{"formula": "Ba2ZnSeO6", "sg": "No. 225", "case": "(001) biaxial strain, ε = -1.2%", "xc": "hybrid DFT (HSE06)", "calculated minimum direct energy gap [eV]": 1.434, "strain energy Es [meV atom⁻¹]": 1.564, "average in-plane stress (σxx + σyy)/2 (tensile > 0) [GPa]": -1.640}
{"formula": "V2Cu2C", "sg": "No. 166", "case": "cell parameters taken from V2Pd2C", "xc": "DFT (r2SCAN)", "calculated bandgap energy [eV]": 0.0}